First-principles data

Crystal, Symmetry, System, Theory, Result
Mo2TiC2 (023) surface, Cmcm, -, r2SCAN, vacuum work function 4.32 eV
MnNbBO5, P-1, -, r²SCAN+U, incompressibility 113 GPa
AlGa2O4, Imma, -, r2SCAN, net magnetic moment μ 0.00 μ_B/atom
W3BS8, Pmc21, -, r²SCAN+rVV10, G-modulus 20 GPa; E-modulus 49 GPa
HfSc2B6, P6/mmm, -, r2SCAN, crystallographic density D_x 6.17 g/cm^3; energy above the convex hull of competing phases 2 meV per atom; E_coh per atom 6.69 eV per atom; Fermi-level density of states 0.23 per eV per atom
CrGe2, I4/mmm, without spin polarization, r2SCAN, enthalpy of formation 0.21 eV per atom
GaAu2Rb, Pmna, -, r2SCAN, enthalpy of formation -0.32 eV per atom
NaSbSe2, R-3m, -, "r²SCAN, of the electrons alone, at long wavelengths", birefringence δ 1.101; refraction index 3.262
SnPtCa, F-43m, -, r2SCAN, enthalpy of formation -0.81 eV per atom
FeCo3, Pm-3m, -, r2SCAN, enthalpy of formation -0.01 eV per atom
PtIr2OsP4Te4, P1, -, HSE06, theoretical energy gap 1.22 eV
PdTl2As2Se5, C2/c, temperature: 300, r²SCAN+rVV10, "lattice thermal conductivity along the c axis at 300 K (BTE, r2SCAN) 0.61 W/mK"